First-principles data

compound & case & method & remark & result \\
\hline
N2H4 adsorbed on Ir(111) precovered with 1.2 (MeCp) per nm² & 1.61 nm² cell & rev-vdW-DF2 & this method missed its lab check on clean surfaces & ΔE_ads (negative for stable adsorption) -1.42 eV \\
gas-phase formation of Al(SiH3)(CH3)Cl and CH4 from Al(CH3)2Cl and SiH4 by silylation & - & CCSD(T)//ωB97X-D3(BJ) & not checked against measurements & 298 K reaction enthalpy 0.8 kJ/mol \\
gas-phase dissociative ionization e⁻ + SnCl2(OMe) → SnCl(OMe)⁺ + Cl + 2 e⁻ & - & B2GP-PLYP-D3(BJ)//ωB97X-D3(BJ) & not checked against measurements & thermodynamic energy threshold E_thr at 0 K 11.09 eV \\
Cu–CH3 bond cleavage in adsorbed Cu(CH3), giving Cu* + CH3*, on Cu(111) & - & harmonic transition-state theory on RPBE//rev-vdW-DF2 & - & log10(k1/s⁻¹), forward step, T = 200 °C 4.6; log10(k1/s⁻¹), forward step, T = 300 °C 5.9; log10(k1/s⁻¹), forward step, T = 400 °C 6.8; common logarithm of the rate constant of the back reaction in s⁻¹ per site, at 300 °C and unit coverages 11.1 \\
wurtzite Al0.67Sc0.33N doped with 4.17% La on the cation sites & stress-free, one quasi-random Al30Sc16La2N48 cell & r2SCAN+rVV10 & - & mean basal-plane Born effective charge of N (⊥ c) -2.83 e; mean BEC of N along c -2.97 e \\
4H-silicon carbide & Be-on-Si substitution, on the hexagonal site of Si, net spin 2 μB at charge 0 and 1 μB at charge -1 & DD-r2SCAN & the spin is unsure & generalized coordinate change ΔQ, charge states 0/-1 1.02 amu^½ Å; maximum ionic displacement between the 0 and -1 charge states 0.23 Å \\
gaseous Rh(MeCp)(cod)⁻ & doublet, anion of: (1,5-cyclooctadiene)(methylcyclopentadienyl)rhodium & ωB97X-D3(BJ) & the ion is at best metastable & Hirshfeld charge of the rhodium atom 0.32 e; Hirshfeld charge of the methylcyclopentadienyl group -0.61 e; Hirshfeld charge on the 1,5-cyclooctadiene ligand -0.71 e; spin population (Hirshfeld) of the rhodium atom 0.71; Hirshfeld spin population on the MeCp ligand 0.17; Hirshfeld spin population on the 1,5-cyclooctadiene ligand 0.11 \\
wurtzite AlN with Ca on 8.33% of the cation sites and Si on 8.33% of the cation sites & stress-free, one quasi-random Al40Ca4Si4N48 cell & r2SCAN+rVV10 & - & average effective coordination number of N 3.7; mean bond length of nitrogen atoms 1.883 Å \\